Calculated properties

polar Pca2₁ phase of ZrO2 with 6.25 cat.% Fe and compensating vacancies on 1.56% of O sites, stress-free, one quasi-random Zr30Fe2O63 cell, uniform polarization reversal through the tetragonal structure
functional: DFT-r2SCAN
remark: not checked against measurements
polarization switching barrier: 32.2 meV per formula unit
energy of the switched state relative to the initial state, with the dopant sites unchanged: 23.1 meV per formula unit
Ps along c (ΔP/2): 44.9 μC/cm²